Crystal; Space group; System; Method; Remark; Result
CuCr5Se8; #119; neutral vacancy on the selenium sublattice (V(Se)) (next to 3 Cr and 1 Cu), 28-atom supercell, elemental reference states; DFT (PBEsol); -; energy of formation 2.73 eV
V3Ru2Fe2; R-3m; (0001) surface, 17.7 Å film; r2SCAN meta-GGA; doubtful; surface energy 2.71 J m-2
Rb4Al5In; #44; -; SCAN+rVV10; doubtful: it includes the strain energy of another functional's geometry; formation energy -0.04 eV atom⁻¹
LiYB4H16; #111; neutral vacancy on the hydrogen sublattice (V(H)) (site 1 of 3), 44-atom host supercell; rev-vdW-DF2; -; "total magnetic moment per cell 1 Bohr magnetons; largest on-site spin moment 0.289 Bohr magnetons"
Sn3Si4C3; #8; neutral vacancy on the tin sublattice (V(Sn)) (site 1 of 3), 30-atom host supercell; r2SCAN meta-GGA; -; max. displacement of host atoms 2.365 angstrom
Al6P2As3Sb; #156; neutral phosphorus antisite on the antimony site (P(Sb)), 48-atom supercell, elemental reference states; HSE06 hybrid DFT; doubtful: it includes the strain energy of another functional's geometry; energy of formation -1.20 eV
CrB-type NbB; -; -; OFR2; -; DOS within ~0.4 eV of EF 0.243 states/eV per atom
CaNiN; #131; substitutional phosphorus impurity at the nitrogen site (P(N)), 1/8 substitution; AM05; -; DOS within ~0.4 eV of EF 0.501 states/eV per atom
A15 V3Pd; #223; substitutional tungsten impurity at the palladium site (W(Pd)), 1/8 substitution; r²SCAN+SOC; -; energy of substitution 0.03 eV
Hf2IrSi2; Immm; (100) surface, 5.6 Å film; DFT-LDA; -; work function 4.29 eV
LaAu3; #194; -; r2SCAN meta-GGA; -; "a-axis length 6.691 angstrom; mass per unit volume 13.34 g/cm^3; mean NN distance 2.979 angstrom; average distance between Au and its 12 nearest neighbours 3.173 angstrom"
Fe5Si; P-3m1; Sn substituting for Si, 1 in 6; r2SCAN meta-GGA; doubtful: it includes the strain energy of another functional's geometry; energy of substitution 1.64 eV
Pb2SeTe; P2/m; (110) surface, 11.5 Å film; DFT-LDA; doubtful: it includes the strain energy of another functional's geometry; surface energy 0.51 J m-2
BiGaO3(11-20) surface; #148; film thickness 5.2 Å; r2SCAN meta-GGA; -; surface energy 0.46 J m-2
InGa3As4; #38; -; r2SCAN meta-GGA; -; mixing energy relative to InAs and GaAs in the P42/mnm structure 20.23 meV per atom
AlBiS2; #12; substitutional tin impurity at the aluminum site (Sn(Al)), 1/8 substitution; OFR2; -; DOS within ~0.4 eV of EF 0.122 states/eV per atom
NbGeAs; P4/nmm; (100) surface, 10.7 Å film; HSE06 hybrid DFT; -; DOS within ~0.2 eV of EF 0.361 states/eV per atom
Ti3FeAl3Si2; P-62m; V substituting for Ti, 11.1% V; r2SCAN meta-GGA; -; "a-axis length 6.396 angstrom; c-axis lattice parameter 3.690 angstrom; mean dopant-site bond length (CN = 11) 2.765 angstrom; per-atom volume change ΔV/V0 -1.020 %"
Ca2MnPd9; #123; neutral vacancy on the palladium sublattice (V(Pd)) (site 2 of 4), 24-atom host supercell; r2SCAN meta-GGA; -; "average nearest-neighbor outward relaxation at the defect site -0.025 angstrom; max. displacement of host atoms 0.179 angstrom"
TaNb5W; #8; -; PET-OMAD-S (machine-learned potential); -; cell volume per atom 17.3 Å³ per atom
SrLaPt2As2; P-3m1; (11-20) surface, 6.4 Å film; HSE06 hybrid DFT; -; calculated band-gap energy 0.00 eV
CuHg2GaS4; #121; -; SevenNet-0 (machine-learned potential); -; formation energy -0.34 eV atom⁻¹
Au8Ge(110) surface; #139; film thickness 6.2 Å; EV93; doubtful; DOS within ~0.2 eV of EF 0.401 states/eV per atom
Y3Cu7Zn2; #12; neutral vacancy on the yttrium sublattice (V(Y)) (16-fold site), 36-atom host supercell; r2SCAN meta-GGA; -; "average nearest-neighbor outward relaxation at the defect site -0.038 angstrom; max. displacement of host atoms 0.456 angstrom"